DFT results

* Al1 Nb2 Ta2 V1 (C2/m): hybrid DFT (HSE06) density of states within about 0.4 eV of the Fermi level 0.736 states/eV per atom
* N6 Ti1 Y5(010) surface (C2/m), 15.1 Å film: DFT (r2SCAN) mean distance to the nearest neighbour 2.247 Å, distance between the film's outermost nuclei 13.46 Å, shortest distance between two atoms 1.914 Å
* cadmium germanium nitride, thin film exposing the (010) face, about 14 Å thick (on the ordered crystal's own axes), with Zn for the outermost Cd: HISS theoretical band gap 2.94 eV
* NaFeF3 (Pnma), (100) surface, 11.3 Å film: DFT (PBEsol) density of states within about 0.2 eV of the Fermi level 0.565 states/eV per atom, spin polarisation near the Fermi level -100 %, largest spin moment on one atom 3.497 μB
* Cu1 S1 Sc1 Se1(100) surface (C2/m), 6.2 Å film: PET-OMat-S (machine-learned potential) surface energy 0.28 J/m²
* Bi8 Eu1 Mg4 Sr3 (Amm2): HSEsol net magnetic moment 0.44 μB per atom
* Mg2 Mn1 S6 Sc2 (C2/m): DFT (PBEsol) (remark: doubtful: the gap is so narrow that the bands may be inverted) mean electron effective mass 0.53 electron masses
* Cs1 Cu5 Se3(100) surface (Pmma), 9.9 Å film: DFT (PBEsol) surface energy 0.48 J/m²
* palladium monotelluride(11-20) surface (R3m), 16.6 Å film: hybrid DFT (HSE06) density of states within about 0.2 eV of the Fermi level 0.247 states/eV per atom
* Ba3FeSb2O6 (P-3m1), (10-10) surface, 15.0 Å film: DFT (r2SCAN) (remark: not the ground state; doubtful) spin polarisation near the Fermi level -42.56 %
* ZnTiSiO5 (Cc), In substituting for Zn, 1 in 4: DFT (r2SCAN) substitution energy 1.00 eV
* Ag2 F2 Se1 Sr2 Te1 (P4mm), Y atom occupying a Sr lattice site (Y_Sr) (site 1 of 2), 1 in 8: DFT (r2SCAN) substitution energy 1.51 eV
* Hf2 Ir1 O8 W1 (Cmm2), neutral Hf vacancy (V_Hf) (site 1 of 2), 24-atom cell: DFT (r2SCAN) mean outward shift of the defect site's first shell of neighbours 0.174 Å, largest shift of a host atom 0.257 Å
* As1 Pd2 Te1(010) surface (P21/c), 16.1 Å film: MS-PBEl density of states within about 0.2 eV of the Fermi level 0.495 states/eV per atom
* Nb1 Se2 Te2 W1 (Cm): hybrid DFT (HSE06) density of states within about 0.4 eV of the Fermi level 0.461 states/eV per atom
* Al1 Au2 La1 Zn1, thin film exposing the (100) face, about 8 Å thick, with Ga for the outermost Al: hybrid DFT (HSE06) theoretical band gap 0.00 eV
* ScBiTe3, neutral Sc-on-Bi antisite in a sheet, 35-atom cell: DFT (PBEsol) (remark: doubtful) ionization potential 5.85 eV
* Br1 Cl5 Mn1 Rb2 (I4mm), neutral Cl on the Br site (Cl_Br), 36-atom cell: DFT (r2SCAN) mean outward shift of the defect site's first shell of neighbours -0.026 Å, largest shift of a host atom 0.040 Å
* stannite CuZn2InS4 (I-42m), (100) surface, 5.4 Å film: DFT (r2SCAN) work function 5.87 eV
* In3 Pd2 Pt1 U3 (P-6): DFT (PBEsol) net magnetic moment 0.75 μB per atom
* ScMo5 (Cmmm), neutral Sc-on-Mo antisite (next to 6 Mo and 2 Sc), 36-atom cell, Sc-rich: hybrid DFT (HSE06) (remark: doubtful: it includes the strain energy of another functional's geometry) formation energy 0.98 eV
* Ca5 Mg1 (P-62m), neutral Mg self-interstitial (Mg_i), 36-atom cell, Ca-rich: DFT (PBEsol) formation energy 1.02 eV
* Nb1 Sn1 Ta1 (I4mm): DFT (LDA) density of states within about 0.2 eV of the Fermi level 0.488 states/eV per atom, mean Fermi velocity 4.456 10⁵ m/s
* Ca3 Ge5 P6 Sn1 (Cm): hybrid DFT (HSE06) theoretical band gap 0.00 eV
* Co2 Cr1 Ir1(001) surface (Cmcm), 8.0 Å film: DFT (PBEsol) (remark: doubtful) net magnetic moment 0.27 μB per atom
* Pd1 Pt1 Se3 Te1(010) surface (Pc), 12.0 Å film: rev-vdW-DF2 work function 4.85 eV
* Ba3 In5 (P63/mmc), neutral Ba vacancy (V_Ba) (14-fold site), 32-atom cell: DFT (r2SCAN) mean outward shift of the defect site's first shell of neighbours -0.085 Å, largest shift of a host atom 0.509 Å
* Co1 Zr4(010) surface (Ibam), 12.6 Å film: PET-OMat-S (machine-learned potential) surface energy 1.33 J/m²
* S2 Se4 Sn2 Ti1 (C2/m), isolated sheet, 2 layers: DFT (LDA) work function 5.90 eV
* Au1 In1 Sn1 (Cm), Cd atom occupying an In lattice site (Cd_In) (site 2 of 4), 1 in 12: DFT (r2SCAN) substitution energy 0.04 eV
* Nb1 Pd2(010) surface (Immm), 5.9 Å film: BLYP work function 3.69 eV
* Hf1 N2 Sc1 (P4/mmm), Ti atom occupying a Hf lattice site (Ti_Hf), 1 in 8: DFT (r2SCAN) lattice constant a 3.178 Å, lattice constant c 4.476 Å, mean distance from the doped site to its 6 nearest neighbours 2.242 Å, change in volume per atom -1.003 %